Computed values

Q: What does r2SCAN give for Cd on Ga's site in CuAu-I ordered InGaAs2 (space group P-4m2) (In and Ga in alternate (001) planes (the real alloy is mostly random), charge -1) (remark: such values missed their lab check, which had only other elements; one k-point can split like atoms by about 0.3 eV)?
A: The initial-state In 3d binding-energy shift from the perfect crystal (mean over 8 atoms 4.2 Å from the defect's centre) is -0.27 eV and the initial-state Ga 2p binding-energy shift from the perfect crystal (mean over 4 atoms 4.2 Å from the defect's centre) is -0.33 eV.

Q: What does DD-PBE0 on HSE06 geometries give for Hf on Zr's site next to Ta on Zr's site in monoclinic ZrO2 (space group P21/c) (charge 0, spin 1/2, about C1 symmetry, nucleus: Ta with 7 O at 2.01 to 2.24 Å, part of the defect and with the most spin) (remark: transition-metal guests' couplings missed their lab check; much of the isotropic part may be the PAW potential's error; the PAW potential made test molecules' isotropic parts too large; the orbital term is left out, and may be large; the isotropic part lacks core polarization)?
A: The isotropic ¹⁸¹Ta hyperfine coupling a is -501 MHz.

Q: What does LAK on r²SCAN geometries give for an O atom (bonded to 2 Ga and 1 Zn at 1.83 to 1.90 Å) (the lower in coupling of 2 such) in a-GaZnO (Ga:Zn = 1:1) (pristine structure from quench run 8) (remark: such values missed their lab check; a learned potential made the glass; the sign means little, as η is near 1)?
A: The quadrupole coupling C_Q of ¹⁷O is -3.20 MHz.

Q: What does rev-vdW-DF2 give for the decomposition of surface-bound CCCHCHO to surface-bound CHCHCC and oxygen adatom on Rh(100)?
A: The C-O distance in the transition state (breaking bond) is 2.28 Å, the magnitude of the transition state's imaginary frequency (rigid slab) is 225 cm-1, the net Bader charge on the adsorbate in the transition state is -1.09 e and the zero-point correction to the forward barrier is -0.06 eV.

Q: What does r2SCAN give for Rh on Si's site in NiSi2 (space group Fm-3m) (rich limits set by the pure elements or spontaneous vacancies, ignoring other compounds) (remark: not checked against measurements; may not be converged with the cell's size)?
A: The solution energy (Ni-rich, Rh from bulk Rh) is -1.51 eV and the solution energy (Si-rich, Rh from bulk Rh) is -1.34 eV.

Q: What does PBEsol give for magnesium-doped ZrO₂, antipolar orthorhombic phase (Pbca), 6.25% of cation sites doped, 3.12% of oxygen sites vacant as compensation (ε_xx = ε_yy = +2% referred to the polar phase's (111) plane, this phase's own lowest-energy orientation, one SQS realization, Zr₃₀Mg₂O₆₂) (remark: not checked against measurements)?
A: The energy relative to the monoclinic film is 15.9 meV per formula unit.

Task: estimate the HSE06 result for Hf-site Sr in polar orthorhombic HfO₂ (space group Pca2₁, no. 29) (total spin moment of 2 μB in the +2 charge state and 1 μB in the +1 charge state, with a metastable structure in the +1 charge state) (remark: the same atoms are lower as another defect; such values missed their lab check).
Answer: effective phonon energy (charge +2, along the +2/+1 configuration coordinate) 28 meV, relaxation energy (charge +1, from the geometry of charge +2) 1.44 eV, Huang Rhys factor (charge +1, from the geometry of charge +2) 42, effective phonon energy (charge +1, along the +2/+1 configuration coordinate) 30 meV and emission width at 0 K (electron capture at charge +2) 0.55 eV

Q: What does r²SCAN+rVV10 give for GaN:Zn,W (25 and 8.33 cat%, respectively), layered hexagonal structure with the layers fixed flat (fully relaxed, single Ga₃₂Zn₁₂W₄N₄₈ SQS)?
A: The mean Bader charge of Ga is 1.68 e, the mean Bader charge of W is 2.49 e, the mean Bader charge of Zn is 1.15 e and the mean Bader charge of N is -1.62 e.